Simulation summary

When MoTeS (P63mc) is calculated with r2SCAN+rVV10, the calculated electronic band gap of a single layer is 1.12 eV and the calculated lowest single-layer direct bandgap is 1.52 eV.
We ran r2SCAN with HSE06 band edges on lithium replacing calcium in Ca2TiO4 (Pnma) (at (0, 0, 0), Wyckoff 4a) (remark: further charges may be stable) and found that its unpaired-electron count n_unp at a net charge of 0 is 1 and its unpaired-electron count n_unp at a net charge of -1 is 0.00.
We ran r2SCAN on a random alloy of Zr0.75Hf0.25O2 (P21/c) and found that its heat of formation is -3.8 eV atom⁻¹.
We ran HSE06 on TlTbS2 (10-14) (R-3m) (top layer S, then TlTb, from the bulk band edges) (remark: 4f levels left out) and found that its ionisation energy is 4.5 eV.
When N on O's site next to a vacancy of O in cubic Y2O3 (Ia-3) is calculated with HSE06 (remark: N_O–v_O(+6) has rearranged away from the named sites; N_O–v_O(+6) may not be converged), the net spin magnetic moment ms at defect charge +6 is 1 μB.
When dysprosium replacing zinc in Zn2WO4 (C2/c) is calculated with HSE06 (remark: further charges may be stable; 4f levels left out), the (+/-) thermodynamic transition level above the valence band edge is 1.19 eV, the (+/-) thermodynamic transition level below the conduction band edge is 0.68 eV, the (-/3-) thermodynamic transition level above the valence band edge is 1.33 eV and the (-/3-) thermodynamic transition level below the conduction band edge is 0.54 eV.
When B2 YbZn (111) (top layer Zn, then Yb) is calculated with r2SCAN, the work function φ is 3.4 eV.
When chlorine replacing oxygen in SrGeO3 (strontium germanate) (P-1) (atomic position 2i: 0.42, 0.1, 0.84) is calculated with HSE06, the (+/-) thermodynamic transition level above the valence band edge is 3.95 eV and the (+/-) thermodynamic transition level below the conduction band edge is 1.30 eV.